ordered Mg0.2Cd0.4Hg0.4S in R3m, 2 GPa
functional: r2SCAN
computed bandgap: 0.87 eV

CdAl4Se7 in C2/c
functional: SevenNet-0+D3(BJ) (machine-learned potential)
Voigt–Reuss–Hill shear modulus: 15.83 GPa
Young's modulus (Voigt–Reuss–Hill average): 41.91 GPa
polycrystalline Poisson's ratio ν (Hill average): 0.324
longitudinal acoustic velocity (polycrystalline average): 3.803 km/s
speed of sound (shear waves, polycrystal): 1.942 km/s
ΘD (elastic): 220.1 K

Fe3Pt in Immm
functional: PET-OMat-S (machine-learned potential)
formation enthalpy: -0.08 eV per atom

Sc3Ti5N8 in R-3m
functional: PBEsol+DMFT
largest long-lived d-shell local moment in the paramagnetic state: 0.128 Bohr magnetons
maximum equal-time d-shell moment: 1.420 Bohr magnetons
m*/m_band: 1.157